When a Ga atom (neighbours O at 1.81, 1.83 and 1.94 Å; H at 1.58 Å; nearest metal Zn at 3.06 Å; 1.58 Å from the defect) at an O vacancy holding one H (charge -1; as H on metal; the missing O was bonded to 1 In, 1 Ga and 1 Zn; nearest metals Zn at 1.6 Å, Ga at 2.0 Å, In at 2.5 Å, Ga at 3.2 Å and Zn at 3.7 Å) in a-InGaZnO4 at a low density of 4.75 g/cm³ is calculated with HSE06 on r2SCAN geometries (remark: such values missed their lab check; a learned potential made the glass; metals trap two of the electrons, and in HSE06 such forms are almost never as stable as charge +1), the quadrupole coupling C_Q of ⁷¹Ga is 23.5 MHz and the field-gradient asymmetry η is 0.54.